First-principles data

SrB2PbO6 [R-3], (0001) in-plane biaxial strain of +3%; r²SCAN; energy relative to the unstrained cell: 13.02 meV/atom; mean in-plane stress, positive in tension: 5.617 GPa
HgSb2SeSCl2 [Cm], +2% biaxial strain in the (100) plane; LDA (remark: doubtful: it relaxed to a cell whose proportions differ from the given one's by over 8%); energy relative to the unstrained cell: 2.629 meV/atom; mean in-plane stress, positive in tension: 0.871 GPa
Cs2Hg2Te3 [C2/m], strained +1.5% in shear between [100] and [010]; r²SCAN; energy relative to the unstrained cell: 0.298 meV/atom; shear stress: 0.150 GPa
HfSi4C4Sn [Cm], +3% biaxial strain in the (001) plane; r²SCAN; energy relative to the unstrained cell: 21.60 meV/atom; mean in-plane stress, positive in tension: 7.851 GPa
ordered NbPd2In0.5Ga0.5 [Pmmm], strained +4.5% in shear between [001] and [100]; SevenNet-l3i5 (machine-learned potential); energy relative to the unstrained cell: 4.070 meV/atom; shear stress: 1.732 GPa
Ba2HfOS3 [Immm], (001) in-plane biaxial strain of -0.5%; vdW-DF-cx; energy relative to the unstrained cell: 0.793 meV/atom; mean in-plane stress, positive in tension: -1.087 GPa
Heusler Ni2CuSn, uniaxial [001] strain of -0.75%; SevenNet-l3i5 (machine-learned potential); energy relative to the unstrained cell: -0.046 meV/atom; uniaxial stress, positive in tension: 0.140 GPa
Ti2Tl3 [Fdd2], strained +3.6% in shear between [001] and [010]; SevenNet-l3i5 (machine-learned potential); energy relative to the unstrained cell: 1.377 meV/atom; shear stress: 0.561 GPa
Nb2Ru3Sn2 [R3m], +2.25% shear strain between [1-100] and [11-20]; GGA-PBEsol; energy relative to the unstrained cell: 2.341 meV/atom; shear stress: 1.963 GPa
Bi3SbSeTe5 [Pm], (001) in-plane biaxial strain of +0.5%; GFN1-xTB (tight binding); energy relative to the unstrained cell: 0.276 meV/atom; mean in-plane stress, positive in tension: 0.304 GPa
ordered Hf0.25Zr0.5Ti0.25O2 [C222], (010) in-plane biaxial strain of -1.5%; MACE-MPA-0 (machine-learned potential); energy relative to the unstrained cell: 4.679 meV/atom; mean in-plane stress, positive in tension: -3.596 GPa
Sn3Ge2Si [P3m1], (0001) in-plane biaxial strain of +1.5%; GFN1-xTB (tight binding); energy relative to the unstrained cell: 3.390 meV/atom; mean in-plane stress, positive in tension: 1.215 GPa